Simulation summary

DFT-PBE predicts that a neutral vacancy on the In sublattice in scandium indium aluminum nitride ScInAlN₃ (P3m1) (supercell size: 24 atoms) has a calculated largest spacing between adjacent energy levels near the Fermi level of 1.818 eV and a calculated energy gap between occupied and unoccupied states of 0.000 eV. DFT-PBE predicts that the aluminum gallium oxide Al₃GaO₆ (R3̄) has an a-axis length of 4.929 angstrom and a length of lattice vector c of 13.69 angstrom.